DFT results

fluorinated monoclinic ZrO2(-111), with 18.0 F per nm², ligand transfer F* + Hhfac → hfac* + HF, which hands hfac to a top Zr atom (originally bonded to 5 F and 3 O), 1.33 nm² cell by ωB97M-V//r2SCAN+rVV10 (remark: r2SCAN+rVV10 missed its lab check on barriers; a lower path may exist; the starting site has a lower form; the surface is metastable, as it has a lower form) -> activation barrier (from the adsorbed state) 1.12 eV, transition-state energy (relative to the separated reactants) 0.36 eV, reverse barrier (from the adsorbed products) 0.07 eV
Si(100)-2×1 with the dangling bond of every dimer atom saturated by one F, etch step (*Si)2(*SiF)SiF + HF(g) → (*Si)(*SiF)SiF2 + *SiH (HF breaking the Si-Si back bond; doped with P; P in place of a subsurface Si, two bonds from the site), simulation cell of 1.18 nm² by HSE06-D3(BJ)//r2SCAN+rVV10 (remark: r2SCAN+rVV10 missed its lab check on barriers; a state is metallic, and so sensitive to the k-mesh; for very heavy doping, and the dopant's effect is uncertain by about 0.1 eV; its electronic state is in doubt) -> activation barrier (from the adsorbed state) 1.78 eV, transition-state energy (relative to the separated reactants) 1.43 eV, reverse barrier 1.82 eV
bare Cu(111), reaction triazole → C2H2N3* + H* (by N-H scission; triazole = 1,2,4-triazole), 0.88 nm² cell by optB88-vdW//r2SCAN+rVV10 (remark: r2SCAN+rVV10 missed its lab check on barriers) -> activation barrier (from the adsorbed state) 1.08 eV, transition-state energy (relative to the separated reactants) 0.28 eV
H-covered Si(110) surface, apart from the reacting sites, reaction I* + H* → HI(g) (recombinative desorption) at two bonded surface atoms (Ge-I and Ge-H), A = 1.25 nm² per surface cell by RPBE//r2SCAN+rVV10 (remark: r2SCAN+rVV10 missed its lab check on barriers) -> activation barrier 1.74 eV, reverse barrier (from the adsorbed products) 0.03 eV, overall barrier (largest rise from any state to a later one, desorption included) 1.74 eV
hydroxylated wurtzite ZnO(0001), with 5.6 bridging OH per nm², etch step *Zn + *OH + HF(g) → *Zn-F + H2O(g) (HF turning OH into H2O), surface area of 1.08 nm² per cell by HSE06-D3(BJ)//r2SCAN+rVV10 (remark: not checked against measurements; a higher saddle may lie on the way; the polar slab has an unscreened field; the saddle covers only a later part of the step) -> activation barrier (from the start of the path) 0.26 eV, transition-state energy (relative to the separated reactants) -1.16 eV, overall barrier (largest rise from any state to a later one, desorption included) 1.01 eV
Mo(110), with half a layer of O in threefold hollows (2×1), reaction N2H4 → NHNH2* + H* (dissociative adsorption), 1.12 nm² cell by r2SCAN+rVV10 (remark: this method missed its lab check on barriers) -> activation barrier (from the adsorbed state) 0.64 eV, transition-state energy (relative to the separated reactants) -1.08 eV, reverse barrier 0.77 eV
α-cristobalite SiO2(101) with 4.9 F per nm², etch step (*O)2SiF2 + HF(g) + HF(g) → (*O)SiF3 + *OH + HF(g) (HF breaking the Si-O back bond, with a second HF as the proton's relay; once the site has reacted with 1 HF), 1.63 nm² cell by HSE06-D3(BJ)//r2SCAN+rVV10 (remark: r2SCAN+rVV10 missed its lab check on barriers) -> activation barrier (from the adsorbed state) 1.00 eV, transition-state energy (relative to the separated reactants) 0.44 eV, reverse barrier (from the adsorbed products) 0.79 eV
bare GaN(10-10), reaction SiMe3(NMe2) → SiMe3* + NMe2* (dissociative adsorption), 0.99 nm² cell by r2SCAN+rVV10 (remark: this method missed its lab check on barriers) -> activation barrier (from the adsorbed state) 0.44 eV, transition-state energy (relative to the separated reactants) -1.30 eV, reverse barrier 0.92 eV
clean Si(001)-(2×1) surface with one Ga substituted just below the reaction site, reaction SiH2Cl2(g) → SiHCl2* + H* (dissociative adsorption) at the two atoms of one dimer (bare Si and bare Si), A = 2.36 nm² per surface cell by RPBE//r2SCAN+rVV10 (remark: r2SCAN+rVV10 missed its lab check on barriers) -> activation barrier (from the adsorbed state) 0.20 eV, transition-state energy (relative to the separated reactants) 0.39 eV, reverse barrier 1.95 eV, overall barrier (largest rise from any state to a later one) 0.39 eV
bare (110) face of tungsten, reaction BuCCH → C6H9* + H* (by C-H scission; BuCCH = 1-hexyne), A = 1.13 nm² per cell by RPBE//r2SCAN+rVV10 (remark: r2SCAN+rVV10 missed its lab check on barriers) -> activation barrier (from the adsorbed state) 1.14 eV, transition-state energy (relative to the separated reactants) -2.10 eV
chlorine-terminated Ge(111) surface, reaction PH3(g) + Cl* → PH2* + HCl(g) (exchange with a surface group; the two bonds swap partners) at a surface Ge atom, A = 1.25 nm² per surface cell by HSE06-D3(BJ)//r2SCAN+rVV10 with a CCSD(T) cluster correction (remark: not checked against measurements; a higher saddle may lie on the way; the saddle covers only a later part of the step) -> activation barrier (from the adsorbed state) 1.57 eV, transition-state energy (relative to the separated reactants) 1.43 eV, reverse barrier (from the adsorbed products) 1.55 eV, overall barrier (largest rise from any state to a later one, desorption included) 1.57 eV
amorphous Al2O3 with 7.2 OH per 100 Å² of surface, reaction InMe3 → InMe2* + Me* (InMe3 = trimethylindium), A = 1.11 nm² per cell by ωB97M-V//r2SCAN+rVV10 (remark: r2SCAN+rVV10 missed its lab check on barriers; includes a surface proton's move; one patch of a glass that a learned potential made; the slab has a lower form) -> activation barrier (from the adsorbed state) 0.43 eV
bare TiN(100), reaction RuCp2 → Ru(C5H5)* + C5H5* (dissociative adsorption), 1.16 nm² cell by RPBE//r2SCAN+rVV10 (remark: r2SCAN+rVV10 missed its lab check on barriers; a barrierless path may exist; a higher saddle may lie on the way; its electronic state is in doubt; the saddle covers only a later part of the step) -> activation barrier (from the adsorbed state) 2.03 eV, overall barrier (largest rise from any state to a later one) 2.36 eV
RuAl(110) with 4.0 Cl per nm² on its terrace, etch step *AlCl2 + *Cl → AlCl3(g) (the Al is an adatom, and takes Cl from the terrace), surface area of 1.00 nm² per cell by RPBE//r2SCAN+rVV10 (remark: not checked against measurements; its electronic state is in doubt; r2SCAN+rVV10's magnetism here may be an artefact) -> activation barrier 0.24 eV, reverse barrier (from the adsorbed products) 0.13 eV, overall barrier (largest rise from any state to a later one, desorption included) 0.94 eV
amorphous Si3N4 with 4.3 F and 4.3 NH per nm², reaction MoCl5 → MoCl4* + Cl* (opening one of the surface's Si-N bonds), 1.16 nm² cell by HSE06-D3(BJ)//r2SCAN+rVV10 (remark: r2SCAN+rVV10 missed its lab check on barriers; its edge-sharing tetrahedra may be unusually reactive; one patch of a glass that a learned potential made; the slab has a lower form) -> activation barrier (from the adsorbed state) 0.52 eV, transition-state energy (relative to the separated reactants) -0.64 eV
Nb(110) + 0.8 F nm⁻² (terrace), etch step *NbF4 + *F → NbF5(g) (the Nb is an adatom, and takes F from the terrace), surface area of 1.23 nm² per cell by rev-vdW-DF2//r2SCAN+rVV10 (remark: not checked against measurements; a higher saddle may lie on the way; other bonds change too) -> activation barrier 1.10 eV, reverse barrier (from the adsorbed products) 0.90 eV, overall barrier (largest rise from any state to a later one, desorption included) 3.38 eV
monoclinic HfO2(-111) ALD starting surface with 2.3 terminal hydroxyls and 2.3 bridging hydroxyls (OH) per nm², reaction O-Hf(NEtMe)3* → O-Hf(NEtMe)(NMeCHMe)* + HNEtMe (hydrogen transfer between ligands; following O-H* + Hf(NEtMe)4 → O-Hf(NEtMe)3* + HNEtMe; the grafted Hf is bonded to two O of the surface), A = 1.31 nm² per surface cell by ωB97M-V//r2SCAN+rVV10 (remark: not checked against measurements) -> activation barrier (from the start of the path) 1.77 eV, reverse barrier (from the adsorbed products) 0.61 eV, overall barrier (largest rise from any state to a later one, desorption included) 2.44 eV
bare Al(111), etch step SF6(g) → 3 F (each on 1 Al) + SF3 (near the surface, with no covalent bond to it), where the SF3 is held as a cation (SF6 breaking its S-F bond), 1.10 nm² cell by RPBE//r2SCAN+rVV10 (remark: not checked against measurements; a structure isn't fully relaxed) -> activation barrier (from the adsorbed state) 0.13 eV, transition-state energy (relative to the separated reactants) 0.20 eV, reverse barrier 4.56 eV, overall barrier (largest rise from any state to a later one) 0.20 eV
(110) ZnF2 surface, ligand transfer F* + AlCl(CH3)2 → CH3* + AlFCl(CH3), which hands CH3 to a top Zn atom (originally bonded to 5 F), surface area of 1.65 nm² per cell by RPBE//r2SCAN+rVV10 (remark: r2SCAN+rVV10 missed its lab check on barriers; a higher saddle may lie on the way) -> activation barrier (from the adsorbed state) 0.07 eV, transition-state energy (relative to the separated reactants) -0.32 eV, reverse barrier (from the adsorbed products) 0.04 eV, overall barrier (largest rise from any state to a later one, desorption included) 0.66 eV
otherwise H-covered Ge(001)-2×1, reaction Si2H6(g) → SiH3* + SiH3* (dissociative adsorption; SiH3 goes to the Ge atom and SiH3 to the Sn atom) at the two atoms of one dimer (bare Ge and bare Sn), 2.56 nm² cell by r2SCAN+rVV10 (remark: this method missed its lab check on barriers) -> activation barrier (from the adsorbed state) 0.36 eV, transition-state energy (relative to the separated reactants) -0.10 eV, reverse barrier 1.70 eV, overall barrier (largest rise from any state to a later one) 0.36 eV